First-principles data

Q: What does HSE06 on r2SCAN+rVV10 geometries give for (Li, Al) co-doped layered hexagonal ZnO with 25% Li and 25% Al on the cation sites, layers held flat (fully relaxed, single Zn24Li12Al12O48 SQS) (remark: this method missed its lab check)?
A: The theoretical electronic band gap (counting any defect levels) is 2.59 eV.

Task: estimate the r2SCAN+rVV10 result for polar orthorhombic Hf0.75Zr0.25O2 (space group 29) with cation-site Ca at 6.25% and compensating O vacancies on 3.12% of the O sublattice (fully relaxed, single Hf23Zr7Ca2O62 SQS) (remark: not checked against measurements).
Answer: theoretical electronic band gap (counting any defect levels) 3.92 eV

Q: What does r2SCAN+rVV10 give for polar orthorhombic Hf0.5Zr0.5O2 (space group 29) with cation-site Ba at 3.12% and compensating O vacancies on 1.56% of the O sublattice (epitaxial constraint: polar phase (111), biaxial strain +3%, orientation of lowest energy for this phase, 1 SQS, Zr16Hf15BaO63) (remark: not checked against measurements)?
A: The theoretical electronic band gap (counting any defect levels) is 4.25 eV.

Task: estimate the HSE06 on r2SCAN+rVV10 geometries result for a CdI2-type ZnCl2 layer stacked antiparallel on PtS2 in the AbC BaC configuration (anion positions in capital letters, lowest plane first, strained to remove the lattice mismatch) (remark: not checked against measurements).
Answer: theoretical electronic band gap 2.68 eV

Q: What does DFT (PBEsol) give for antipolar orthorhombic (Pbca) Hf0.5Zr0.5O2 with Mg on 6.25% of the cation sites and compensating vacancies on 3.12% of the O sites (clamped to the polar phase's (111) plane at -2% biaxial strain, in its own lowest orientation, one quasi-random Hf15Zr15Mg2O62 cell) (remark: not checked against measurements)?
A: The theoretical electronic band gap (counting any defect levels) is 3.71 eV.

Q: What does HSE06 on r2SCAN+rVV10 geometries give for a bilayer of α-In2Se3-type Al2Se3 (fourfold side down) in AbBcA CaAbC stacking (stacking order: bottom → top, anions: uppercase) (remark: not checked against measurements)?
A: The theoretical electronic band gap is 0.42 eV.

Task: estimate the HSE06 on r2SCAN+rVV10 geometries result for a parallel bilayer of H-WTe2 on PtS2 in AbC BcB stacking (sites lettered from the bottom, anions in capitals, strained to a common lattice) (remark: not checked against measurements).
Answer: theoretical electronic band gap 0.84 eV

Q: What does HSE06 on r2SCAN+rVV10 geometries give for a bilayer of α-In2Se3-type In2Te3 (fourfold side down) in AbBcA CbBaC stacking (sites lettered from the bottom, anions in capitals) (remark: not checked against measurements; a layer's own planes slip at some shifts, so it may keep its form only by symmetry)?
A: The theoretical electronic band gap is 0.31 eV.

Q: What does HSE06 on r2SCAN+rVV10 geometries give for polar orthorhombic ZrO2 (space group 29) with cation-site La at 6.25% and compensating O vacancies on 1.56% of the O sublattice (ε = -2% (biaxial), (111) film, Zr30La2O63 SQS supercell, uniform P reversal, oxygen moving across the cation planes via a Pbcm structure)?
A: The theoretical electronic band gap (at the transition state) is 4.79 eV.

Q: What does HSE06 on r2SCAN+rVV10 geometries give for wurtzite ZnO with Li on 16.7% of the cation sites and Ga on 16.7% of the cation sites (stress-free, one quasi-random Zn32Li8Ga8O48 cell) (remark: this method missed its lab check)?
A: The theoretical electronic band gap (counting any defect levels) is 2.24 eV.

Q: What does r2SCAN+rVV10 give for polar orthorhombic Hf0.5Zr0.5O2 (space group 29) with cation-site Al at 6.25% and compensating O vacancies on 1.56% of the O sublattice (epitaxial constraint: polar phase (001), biaxial strain +1%, orientation of lowest energy for this phase, 1 SQS, Hf15Zr15Al2O63) (remark: not checked against measurements)?
A: The theoretical electronic band gap (counting any defect levels) is 4.01 eV.

Task: estimate the HSE06 on r2SCAN+rVV10 geometries result for Si-doped layered hexagonal Zn0.67Mg0.33O with charge-compensating cation vacancies (Si on 4.17%, vacancies on 4.17% of cation sites), layers held flat (fully relaxed, single Zn28Mg16Si2O48 SQS) (remark: this method missed its lab check).
Answer: theoretical electronic band gap (counting any defect levels) 3.03 eV

Q: What does HSE06 on r2SCAN+rVV10 geometries give for rock salt GaN with Mg on 4.17% of the cation sites and Ge on 4.17% of the cation sites (stress-free, one quasi-random Ga44Mg2Ge2N48 cell) (remark: this method missed its lab check)?
A: The theoretical electronic band gap (counting any defect levels) is 1.81 eV.

Q: What does HSE06 on r2SCAN+rVV10 geometries give for (Al, Mo)-codoped t-HfO2 (P42/nmc) with dopants on 12.5% and 6.25% of cation sites, respectively (fully relaxed, single Hf26Al4Mo2O64 SQS) (remark: not checked against measurements; the tetragonal cell is distorted, and is tetragonal only on average)?
A: The theoretical electronic band gap (counting any defect levels) is 3.45 eV.

Q: What does r2SCAN meta-GGA give for (Mg, Sn) co-doped layered hexagonal AlN with 25% Mg and 25% Sn on the cation sites, layers held flat (fully relaxed, single Al24Mg12Sn12N48 SQS) (remark: the same calculation in HSE06 missed its lab check)?
A: The theoretical electronic band gap (counting any defect levels) is 1.17 eV.

Q: What does HSE06 on r2SCAN+rVV10 geometries give for vacancy-compensated Sc-doped ZrO2 in the antipolar Pbca structure, 12.5% Sc on cation sites, 3.12% V_O on O sites (epitaxial constraint: polar phase (001), biaxial strain +2%, orientation of lowest energy for this phase, 1 SQS, Zr28Sc4O62) (remark: not checked against measurements)?
A: The theoretical electronic band gap (counting any defect levels) is 5.18 eV.

Q: What does HSE06 on r2SCAN+rVV10 geometries give for an NbOI2-type monolayer of TiOCl2 (relaxed from a polar start) (remark: not checked against measurements; another form is lower than the polar one)?
A: The theoretical electronic band gap is 3.53 eV.

Task: estimate the r2SCAN+rVV10 result for KTaO3 with the perovskite structure ((110) film at 0% biaxial strain, space group Pm-3m) (remark: not checked against measurements).
Answer: theoretical electronic band gap 2.62 eV

Q: What does HSE06 on r2SCAN+rVV10 geometries give for wurtzite GaN with Be on 25% of the cation sites and Si on 25% of the cation sites (stress-free, one quasi-random Ga24Be12Si12N48 cell, uniform polarization reversal through the layered hexagonal structure)?
A: The theoretical electronic band gap (at the transition state) is 2.67 eV.

Task: estimate the HSE06 on r2SCAN+rVV10 geometries result for a (111) superlattice of rock-salt MgO and BeO (4 and 2 cation planes in turn, stress-free, space group P21/m) (remark: not checked against measurements).
Answer: theoretical electronic band gap 6.92 eV

Q: What does r2SCAN+rVV10 give for Sc,Cl-codoped t-Hf0.5Zr0.5O2 (P42/nmc) with 6.25% Sc on the cation sublattice and 3.12% Cl on the anion sublattice (fully relaxed, single Hf15Zr15Sc2O62Cl2 SQS) (remark: not checked against measurements; the tetragonal cell is distorted, and is tetragonal only on average)?
A: The theoretical electronic band gap (counting any defect levels) is 4.18 eV.

Task: estimate the HSE06 on r2SCAN+rVV10 geometries result for polar orthorhombic Hf0.75Zr0.25O2 (space group 29) with cation-site Mg at 3.12% and compensating O vacancies on 1.56% of the O sublattice (zero stress, single Hf23Zr8MgO63 SQS cell, homogeneous polarization switching with polar and spacer layers interchanged) (remark: another path to the same state is lower).
Answer: theoretical electronic band gap (at the transition state) 5.38 eV

Q: What does HSE06 on r2SCAN+rVV10 geometries give for a (110) superlattice of perovskite SrTiO3 and SrHfO3 (3 and 1 cation planes in turn, stress-free, space group P21) (remark: not checked against measurements)?
A: The theoretical electronic band gap is 3.86 eV.

Q: What does HSE06 on r2SCAN+rVV10 geometries give for a perovskite BaZrO3 supercell of 8 formula units with 1 Zr replaced by Mg and another 2 by Ta (lowest-energy configuration in the search, zero-stress geometry, symmetry P4/mmm) (remark: not checked against measurements; its symmetry isn't settled)?
A: The theoretical electronic band gap is 4.41 eV.

Q: What does HSE06 hybrid DFT give for Be/Ge co-substituted wurtzite GaN with cation-site fractions of 16.7% Be and 16.7% Ge (fully relaxed, single Ga32Be8Ge8N48 SQS) (remark: this method missed its lab check)?
A: The theoretical electronic band gap (counting any defect levels) is 3.05 eV.

Q: What does HSE06 on r2SCAN+rVV10 geometries give for a CuInP2S6-type monolayer of CuInP2Se6 (at +2% biaxial strain, relaxed from a polar start, dipole pointing up) (remark: not checked against measurements)?
A: The theoretical electronic band gap is 1.85 eV.

Task: estimate the HSE06 on r2SCAN+rVV10 geometries result for the 8-formula-unit perovskite BaZrO3 cell containing 1 Mg in place of Zr and 1 vacant O site (lowest-energy configuration in the search, zero-stress geometry, symmetry P4mm) (remark: not checked against measurements; its symmetry isn't settled).
Answer: theoretical electronic band gap 4.25 eV

Q: What does HSE06 on r2SCAN+rVV10 geometries give for antipolar Pbca-ZrO2 with 12.5% of the host cations replaced by cerium (epitaxial constraint: polar phase (111), biaxial strain +2%, orientation of lowest energy for this phase, 1 SQS, Zr28Ce4O64) (remark: not checked against measurements)?
A: The theoretical electronic band gap (counting any defect levels) is 3.81 eV.

Task: estimate the r2SCAN+rVV10 result for HfO2 (polar orthorhombic, No. 29) doped with Al and W on 6.25% and 3.12% of the cation sites respectively (fully relaxed, single Hf29Al2WO64 SQS) (remark: not checked against measurements).
Answer: theoretical electronic band gap (counting any defect levels) 2.94 eV

Q: What does r2SCAN meta-GGA give for vacancy-compensated Ca-doped HfO2 in the antipolar Pbca structure, 6.25% Ca on cation sites, 3.12% V_O on O sites (epitaxial constraint: polar phase (001), biaxial strain 0%, orientation of lowest energy for this phase, 1 SQS, Hf30Ca2O62) (remark: not checked against measurements)?
A: The theoretical electronic band gap (counting any defect levels) is 4.22 eV.

Q: What does rev-vdW-DF2 with spin-orbit coupling give for a WSe2 multilayer of 6 layers stacked AbA/CaC/BcB/CaC/AbA/BcB from the bottom up (stacking order: bottom → top, anions: uppercase) (remark: not checked against measurements)?
A: The theoretical electronic band gap is 0.83 eV.

Q: What does HSE06 hybrid DFT give for Hf0.5Zr0.5O2 (polar orthorhombic, No. 29) doped with Y and Mo on 12.5% and 6.25% of the cation sites respectively (fully relaxed, single Hf13Zr13Y4Mo2O64 SQS) (remark: not checked against measurements)?
A: The theoretical electronic band gap (counting any defect levels) is 3.36 eV.